Formula & Symmetry & System & Functional & Remark & Result \\
\hline
AsH3 adsorbed on TiN(111), with a full layer of O in the places of the next N & - & coverage 1.08 per nm², intact & r2SCAN+rVV10 & an idealized termination & net Bader charge on the adsorbate 0.02 e; work function change on adsorption -0.03 eV \\
bare W(110) slab & - & N atom (bonded to 2 C and Si, and to W of the surface) of intact adsorbed SiMe3(NMe2), adsorption density 0.88 nm⁻² & r2SCAN on r2SCAN+rVV10 geometries & - & Bader charge of N (ground state) -1.46 e; Bader charge of N (with the core hole, counting its charge) -1.31 e; adsorbate's gain of Bader electrons with the core hole (which overstates the charge transfer) 0.42 \\
H_i near the interfaces of the Hf0.5Zr0.5O2/SiO2/Si(001) stack & - & 1.5 Å into the amorphous Hf0.5Zr0.5O2 from interface 3, the second interface of SiO2 with Hf0.5Zr0.5O2, bonded to 1 O at charge +1, bonded to 1 Hf at charge -1 & r²SCAN & one site in one model; shallow levels aren't counted & stable charge with the Fermi level at the VBM of Si 1 e; stable charge with the Fermi level at the CBM of Si -1 e \\
bare m-HfO2(001) in a rearranged geometry after 1:2 exchange of oxygen for chlorine at 5.7 O sites/nm² & - & 1.05 nm² slab cell & r2SCAN+rVV10 & a rebuilt layer, which a real surface needn't reach; from a provisional projection & mean ICOHP of the intact back bonds to O before the modification (surface Hf bonded to 2 Cl of the added atoms) -4.77 eV; mean ICOHP of the intact back bonds to O after the modification (surface Hf bonded to 2 Cl of the added atoms) -5.30 eV \\
the reaction CH2CHCCH* → CH2CHCC* + H* on Mo/N-terminated β-Mo2N(001) & - & - & harmonic transition-state theory on optB88-vdW//rev-vdW-DF2 & the same calculation in rev-vdW-DF2 missed its lab check on barriers; the program warned about an electronic state & log10 of the forward rate constant in s⁻¹ (200 °C) 8.6; log10 of the forward rate constant in s⁻¹ (300 °C) 9.4; log10 of the forward rate constant in s⁻¹ (400 °C) 9.9; log10 of the backward rate constant in s⁻¹ (300 °C, per site at unit coverages) 8.5; log10 of the reaction probability per collision from the gas (300 °C) 0.0 \\
isolated Fe⁰–Co⁰ atom pair & - & lowest state found, a positive value means Co is the positive end of the dipole & scalar-relativistic r2SCAN & - & dipole moment (0.25 Å apart) 0.05 D; dipole moment (0.3 Å apart) -0.88 D; dipole moment (0.35 Å apart) -1.23 D; dipole moment (0.4 Å apart) -2.79 D; dipole moment (0.45 Å apart) -0.60 D; dipole moment (0.5 Å apart) -0.41 D \\
(110) facet of Mo5Si3, Si-terminated, with adsorbed Si atoms & - & slab cell with a surface area of 1.01 nm² & RPBE//rev-vdW-DF2 & not checked against measurements; lies above a mixture of thinner and denser layers in rev-vdW-DF2 & mean formation energy per adsorbate (9.9 per nm², against SiH4(g) and H2(g)) 0.01 eV \\
Mo_6 cluster supported on a MoTe2 monolayer & - & lowest-energy structure found, unreacted with the surface & rev-vdW-DF2 & the same calculation in r2SCAN+rVV10 missed its lab check; rests on an intact structure that is metastable against reacting with the surface & energy per atom relative to the bulk metal 2.60 eV; binding energy per atom against free atoms (positive if bound) 4.16 eV; energy to split into adsorbed clusters of 4 and 2 atoms 4.49 eV; energy to split into adsorbed clusters of 3 and 3 atoms 5.24 eV \\
bare Ru(0001) slab & - & surface Ru atom (bonded to 9 Ru, and to Mo of the adsorbate; 0.1 Å above the adsorbate-free surface's top heavy atom; one of 2 alike) beside the adsorbed product of the step MoCl3* → MoCl2* + Cl* (earlier: MoCl5 dissociates at its bond to Cl, then the fragment gives Cl to the face), adsorption density 0.99 nm⁻² & PBEsol ΔSCF on r2SCAN+rVV10 geometries & its lab check passed, but had no case like this; the product may have lower forms & core-level Ru 3d5/2 binding energy (from the Fermi level, calibrated to one measured line) 279.88 eV; core-level Ru 3d5/2 binding-energy shift (relative to the substrate's own line) -0.11 eV \\
nickel monoaluminide & #221 & step along [010] on the Al-terminated (100) surface, unreconstructed single-layer step, vicinal (201) surface, terrace width 5.7 Å, most stable edge termination in PBEsol at mid-range chemical potentials, lowest-coordinated atom 8-fold Al, deficit of 0.5 Al atoms per period relative to bulk plus terraces, for the 8-fold coordinated Al atom (cutoff 2.98 Å) & GGA-PBEsol & - & outward displacement from the bulk site (normal to the vicinal surface) -0.06 Å; mean change in its bond lengths from the bulk -1.3 % \\
gas-phase reaction HN(CH3)2 + SiF(OSiH3)3 → HF + Si(OSiH3)3(N(CH3)2) & - & second reactant: a molecular model of a fluoride; surface modeled: silica & PBE0-D3(BJ)//ωB97X-D3(BJ) & not checked against measurements; the saddle lies below the separated products & activation enthalpy at 298 K (from separated reactants, singlet path) 51.6 kJ/mol \\
subsurface interstitial B under the Al/Sc-terminated Al3Sc(111) surface & - & 1.1 B atoms/nm², most stable site up to 2.15 Å deep & rev-vdW-DF2 & this method missed its lab check on pure metals; a host atom moved far off its site & absorption energy (B taken from gaseous BH3 minus 3/2 H2, negative if exothermic) -0.45 eV; energy relative to B on the surface -0.08 eV \\
gaseous WCl4Br & - & name: bromotetrachlorotungsten & ωB97X-D3(BJ) & - & highest Hirshfeld spin population on one Cl atom 0.08; Hirshfeld spin population on the Br atom 0.06 \\
loss of one H atom from adsorbed SiHOCH(CH3)2 to the surface, forming SiOCH(CH3)2* and H*, on Si-terminated TiSi2 (C54) (111) & - & - & r2SCAN+rVV10//rev-vdW-DF2 & not checked against measurements & reaction energy (each species adsorbed separately) 0.16 eV \\
the reaction Al(C2H5)Cl* → AlCl* + C2H5* on Al/Co-terminated CoAl(110) & - & - & r2SCAN+rVV10//rev-vdW-DF2 & the same calculation in rev-vdW-DF2 missed its lab check; the slab's lower magnetic state isn't used & activation barrier from the adsorbed reactant 0.33 eV \\
OH-terminated amorphous Al2O3 (7.2 OH nm⁻²) & - & reaction [C6H6N]* + MoCp2H2 → H* + [C6H6N]MoH(C5H5)2 (MoCp2H2 = bis(cyclopentadienyl)dihydridomolybdenum) at a full inhibitor layer of aniline (bound by aniline + OH* → C6H6N* + H2O; 4.5 per nm²), less one molecule per cell,, 1.11 nm² supercell, gas pressure 10 Pa & transition-state theory on optB88-vdW//r2SCAN+rVV10 & not checked against measurements; from a constrained structure, not a true saddle; one patch of a glass that a learned potential made; the slab has a lower form; with estimated vibrations & Arrhenius activation energy of the reaction from the adsorbed state (250 °C) 2.77 eV; log10 of the rate constant of the reaction from the adsorbed state in s⁻¹ (250 °C) -14.4; log10 of the reaction probability per collision (250 °C) -24.5 \\
InGaZnO4 in a low-density amorphous state at 5.53 g/cm³ & - & O atom (bonded to 2 Ga and 1 Zn; 2.72 Å from the defect) at interstitial H (charge +1; as a hydroxyl; nearest metals Zn at 2.5 Å, Ga at 2.7 Å, In at 2.8 Å, Zn at 2.9 Å and Zn at 3.0 Å) & HSE06 on r2SCAN geometries & such values missed their lab check; a learned potential made the glass & quadrupole coupling C_Q of ¹⁷O 5.73 MHz \\
diffusion of the Ru self-interstitial along the coincidence interface of RuAl(110) with Ta-terminated WC-type TaN(0001) & - & 6:10 surface unit cells, twist angle 24.7°, in-plane strain in TaN of 1.6% and -0.5% & RPBE & the same calculation in r2SCAN missed its lab check; an idealized interface & segregation energy from the same defect in bulk RuAl (negative if bound) -1.54 eV \\
clean (01-12)-oriented α-Fe2O3 slab & - & reaction Fe* + HCOOH(g) → Fe(HCOO)* + H* (on O) at a top Fe atom (originally bonded to 5 O), 1.35 nm² slab cell & HSE06-D3(BJ)//r2SCAN+rVV10 & not checked against measurements & reaction energy of the ligand's uptake -2.21 eV \\
BaTaSe3 & #194 & relaxed using the r2SCAN functional & HSE06 + Boltzmann transport with a constant relaxation time & the same calculation in r2SCAN missed its lab check on Hall coefficients for a constant mean free path; without dispersion, so weakly bound layers or chains may lie too far apart; so anisotropic that a polycrystal's value can lie far from the mean & ordinary weak-field Hall coefficient at 295 K (negative if electron-like) (field along a) -5.39 ×10⁻¹⁰ m³/C; ordinary weak-field Hall coefficient at 295 K (negative if electron-like) (field along c) -76.2 ×10⁻¹⁰ m³/C; ordinary weak-field Hall coefficient at 295 K (negative if electron-like) (averaged over directions) -29.0 ×10⁻¹⁰ m³/C \\
amorphous phase of Si2N2O & - & reaction Si-O + NH3 → Si-NH2 + H-O of one molecule with one Si-O bond, attack on Si bonded to 1 O and 3 N, cleaving one typical 1.61 Å bond to O that bridges 2 Si at 163° & r2SCAN on r2SCAN+rVV10 geometries & barely checked against measurements; a learned potential made the glass; other bonds change too; probably about 0.2 eV too low, to judge by coupled cluster on molecules; the highest of 2 saddles; includes the molecule's move from another atom, where it may react more easily; a higher saddle may lie on the way & activation barrier (from the molecule's lowest state beside the bond) 3.65 eV \\
indium zinc oxide (amorphous, 5 In per 1 Zn) & - & O atom (bonded to 2 In and 1 Zn; 2.72 Å from the defect) at interstitial H (charge -1; as H on metal; nearest metals Zn at 1.6 Å, In at 1.9 Å, In at 2.9 Å, Zn at 3.1 Å and In at 3.5 Å) & r²SCAN & not checked against measurements; a learned potential made the glass; usually not the lowest form at this charge; without the cell's charged background, about 0.2 eV higher per unit of positive charge; with the core hole its sign may differ & initial-state O 1s binding-energy shift (relative to its element's mean in the defect-free film) -0.38 eV; initial-state O 1s binding-energy shift (relative to the same atom without the defect) 0.04 eV \\
reaction MoH2Cp2* → MoH2(cyclo[CCHCHCHCH])(Cp)* + H* on Mo(110) precovered with 1.1 (Cp) per nm² & - & slab cell with a surface area of 1.75 nm² & RPBE//rev-vdW-DF2 & it may split as it lands & activation barrier from the adsorbed reactant 0.94 eV \\
native oxide of tungsten, modeled as amorphous WO3 with 4.1 OH per nm² & - & reaction O-H* + MoCl5 → O-MoCl4* + HCl at a full inhibitor layer of (dimethylamino)trimethylsilane (bound by SiMe3(NMe2) + H* → SiC3H9* + C2H7N; 2.7 per nm²), 1.46 nm² supercell, gas pressure 10 Pa & transition-state theory on optB88-vdW//r2SCAN+rVV10 & not checked against measurements; from a constrained structure, not a true saddle; may be too low, as electrons probably enter the slab's coarsely sampled conduction band; one patch of a glass that a learned potential made; the true top may be higher; with estimated vibrations & log10 of the rate constant of the reaction from the adsorbed state in s⁻¹ (400 °C) -5.3 \\